formula & case & method & remark & distance from Co to its nearest atom [Å] \\
\hline
Co interstitial in a-Al₂SiO₅ & charge state -1, averaged over the lowest-energy site in each cell & r²SCAN & this method missed its lab check; a learned potential made the glass & 2.09 \\